Simulation summary

Task: estimate the HSE06 hybrid DFT result for Cd2TeI2 (space group I-4m2).
Answer: computed least direct gap 2.44 eV and computed band gap with spin-orbit coupling 2.13 eV

Task: estimate the r2SCAN+rVV10 result for Tl(OH)F2·H2O (space group Cm).
Answer: volume 9.3 Å³/atom

Task: estimate the HSE06 hybrid DFT result for CsNd2CuSe4 (space group P2/m) (remark: 4f levels left out).
Answer: computed least direct gap 2.20 eV and computed band gap with spin-orbit coupling 2.03 eV

Q: What does r2SCAN meta-GGA give for the (001) surface of Li2NbO3 (space group Immm)?
A: The work function is 2.70 eV.